1. dissociation of adsorbed CH<sub>3</sub>C(CH<sub>2</sub>)CH<sub>2</sub> into adsorbed trimethylenemethane and H on Ru(10-15), tmm: trimethylenemethane: r2SCAN+rVV10//rev-vdW-DF2 (remark: not checked against measurements) reaction energy with each species adsorbed separately -0.31 eV
2. surface reaction CHCHCHCHCHCH_ads → CHCHCHCH_ads + C<sub>2</sub>H<sub>2</sub>_ads over Mo(110): optB88-vdW//rev-vdW-DF2 (remark: not checked against measurements) reaction energy with each species adsorbed separately -1.04 eV